crystal & theory & remark & reaction energy E$_{rxn}$, non-interacting separate adsorbates [eV] \\
\hline
reaction Ta(N(CH3)2)* → Ta* + N(CH3)2* on N-terminated ε-TaN(10-11) & rev-vdW-DF2 & this method puts whole depositions too far uphill & 0.39 \\